Computed values

Formula	Space group	System	Method	Remark	Result
monoclinic KS2O3 (potassium tetrathionate)	Cc	N substitutional on O, position 4a, x/a = 0.12, y/b = 0.06, z/c = 0.44	r2SCAN with HSE06 band edges	-	transition level above valence band (+1/0) 1.34 eV; transition level below conduction band (+1/0) 3.78 eV; transition level above valence band (0/-1) 2.15 eV; transition level below conduction band (0/-1) 2.96 eV
GaCrNbO6	P42nm	(100) surface, ending in 3 O over GaCrNb, from the bulk band edges	r²SCAN	-	electron affinity 6.71 eV
tetragonal Rh2MoO6	P4_2/mnm	(110) slab, top layer O (out of 3 O), then 2 O (out of 3 O) and Rh4Mo2O6	r²SCAN	-	outer atoms move out from slab middle (O) 0.04 Å
monoclinic HfO2	P21/c	C on O's site next to Sn on Hf's site	r²SCAN	some electrons of C_O–Sn_Hf(-4) may be the host's own	binding energy (positive if they attract) (C_O(-2) + Sn_Hf(-2) → C_O–Sn_Hf(-4)) -1.05 eV